Computed values

| compound | symmetry | system | functional | result |
|---|---|---|---|---|
| L10 FePt | No. 123 | (110) surface plane, thickness t = 9.5 Å | MACE-MPA-0 (machine-learned potential) | surface energy 2.0 J/m² |
| CoTe | No. 194 | (10-10) surface plane, thickness t = 6.7 Å | PBEsol | mean distance to the nearest neighbour 2.517 Å; distance between the film's outermost nuclei 5.427 Å; shortest distance between two atoms 2.490 Å |